DFT results

According to SCAN+rVV10, an Au-for-Pb substitution in lead diselenide (PbSe2) in I4/mcm (1 in 8) has a theoretical energy gap between occupied and unoccupied states of 0.000 eV.

According to DD-RSH-CAM, a neutral Br vacancy in RbGeSbBr6 in P312 (27-atom cell) has a theoretical energy gap between occupied and unoccupied states of 2.328 eV, a total spin magnetic moment of the cell of 1 μ_B and a maximum local spin moment of 0.526 μ_B.

At the r2SCAN+D3(BJ) level, As14In2Te19 in P1 (middle pair) shows a theoretical energy gap between occupied and unoccupied states of 0.000 eV.

At the DFT-LDA level, a S-for-Br substitution (site 1 of 2) in Tl2PdFBr3 in Amm2 (1 in 12) (remark: doubtful: the moment doesn't fit the electron count, so bands are partly filled on this k-mesh) shows a theoretical energy gap between occupied and unoccupied states of 0.000 eV.

According to r2SCAN+D3(BJ), a Sn-for-In substitution (site 4 of 6) in In6GaPAs6 in Imm2 (1 in 12) has a theoretical energy gap between occupied and unoccupied states of 0.000 eV.

According to DFT-LDA, a Si-for-Ge substitution in TiRuFeGe in F-43m (1 in 8) has a theoretical energy gap between occupied and unoccupied states of 0.046 eV.

According to DFT (PBEsol), a P-for-N substitution (site 4 of 4) in YScN2 in Cmmm (1 in 24) has a theoretical energy gap between occupied and unoccupied states of 0.000 eV.

According to hybrid DFT (HSE06), an Ir-for-Ru substitution in FeSi-type ruthenium monosilicide (25% Ir) has a theoretical energy gap between occupied and unoccupied states of 0.000 eV.

According to DFT-LDA, the neutral Sb vacancy (site 1 of 5) in Ga2Al4AsSb5 in C2 (36-atom cell) has a theoretical energy gap between occupied and unoccupied states of 0.000 eV.

According to SOGGA, Si7C in I-42m has a theoretical energy gap between occupied and unoccupied states of 0.152 eV.

According to SOGGA11-X, neutral N on the Al site (next to 4 P) in Ga2Al2NP3 in P3m1 (32-atom cell) has a theoretical energy gap between occupied and unoccupied states of 0.000 eV.

At the HSEsol level, the neutral O vacancy (next to 1 Fe) in Sr2FeO3F in I4mm (28-atom cell) shows a theoretical energy gap between occupied and unoccupied states of 1.208 eV, a total spin magnetic moment of the cell of 0.000 μ_B and a maximum local spin moment of 4.037 μ_B.

At the DD-r2SCANH level, a P-for-S substitution (next to 2 In and 1 Sc) in ScInS3 in Cc (1 in 18) shows a theoretical energy gap between occupied and unoccupied states of 1.776 eV, a total spin magnetic moment of the cell of 1 μ_B and a maximum local spin moment of 0.488 μ_B.

According to r2SCAN+SOC, a Sb-for-S substitution (4-fold site) in MgTa2S4 in Imm2 (1 in 20) has a theoretical energy gap between occupied and unoccupied states of 0.000 eV.

According to B1WC, a Se-for-Br substitution (site 1 of 3) in CsInBr3 in P-1 (1 in 18) has a theoretical energy gap between occupied and unoccupied states of 1.379 eV, a total spin magnetic moment of the cell of 1 μ_B and a maximum local spin moment of 0.311 μ_B.

At the DFT (PBEsol) level, a Zn-for-Al substitution in In3GaAl2Sb6 in P2 (1 in 4) shows a theoretical energy gap between occupied and unoccupied states of 0.000 eV.

At the B3LYP level, a Cl-for-O substitution (next to 2 Hf and 1 Ti) in hafnium titanate (HfTiO4) in P-421m (1 in 16) shows a theoretical energy gap between occupied and unoccupied states of 0.000 eV, a total spin magnetic moment of the cell of 1 μ_B and a maximum local spin moment of 0.400 μ_B.

According to hybrid DFT (HSE06), vesignieite BaH2Cu3V2O10 in C2/m (remark: not the ground state) has a theoretical energy gap between occupied and unoccupied states of 3.167 eV and a maximum local spin moment of 0.784 μ_B.

At the r2SCAN+D3(BJ)-ATM level, an Ag-for-Cd substitution (site 4 of 6) in Cd6STe5 in P3m1 (1 in 18) shows a theoretical energy gap between occupied and unoccupied states of 0.000 eV.

At the optB86b-vdW level, the neutral Se vacancy (site 3 of 5) in Sn3GeS3Se5 in P3m1 (48-atom cell) shows a theoretical energy gap between occupied and unoccupied states of 0.000 eV.

According to DFT-LDA, Ti substituting for Fe (site 2 of 2) in FeSi2 in Cmce (1 in 8) has a theoretical energy gap between occupied and unoccupied states of 0.000 eV.

According to hybrid DFT (HSE06), a S-for-Te substitution (6-fold site) in pilsenite (Bi4Te3) in R-3m (1 in 12) (remark: doubtful: the k-points may have missed a band edge, or a crossing of bands) has a theoretical energy gap between occupied and unoccupied states of 0.053 eV.

According to r2SCAN+SOC, a Br-for-S substitution in Cd2Hg2SSe3 in Pm (1 in 4) has a theoretical energy gap between occupied and unoccupied states of 0.000 eV.

According to WC, Te substituting for Se in Cd6S5Se in P2/m (1 in 4) has a theoretical energy gap between occupied and unoccupied states of 0.000 eV.